DFT results

| Crystal | Case | Method | Remark | Clamped-ion elastic constant C33 [GPa] |
|---|---|---|---|---|
| polar orthorhombic (Pca21) ZrO2 with Sc on 12.5% of the cation sites and compensating vacancies on 3.12% of the O sites | (111) film at 0% biaxial strain, one quasi-random Zr28Sc4O62 cell, single domain, axis 1 the long one and 3 along the polarization as counted from fluorite | r²SCAN+rVV10 | the polar phase is strongly distorted | 431 |